bare Cu(111) versus amorphous HfO2 with 6.7 OH per nm², initial uptake of HfI4 after the inhibitor (dimethylamino)trimethylsilane (100 Pa; a layer with a one-molecule gap in each cell wherever it stays), precursor at 10 Pa by transition-state theory on rev-vdW-DF2//r²SCAN+rVV10 (no better than guessing on published processes) (remark: this method missed its lab check on sticking probabilities; first steps on ideal surfaces, not a film's selectivity; one patch of a glass that a learned potential made; this approach missed its lab check on selectivity; uptake on Cu(111) may be too high; uptake on HfO2 is rough) => orders of magnitude by which uptake on Cu(111) is faster than on HfO2 at 150 °C 3.1, orders of magnitude by which uptake on Cu(111) is faster than on HfO2 at 250 °C 3.6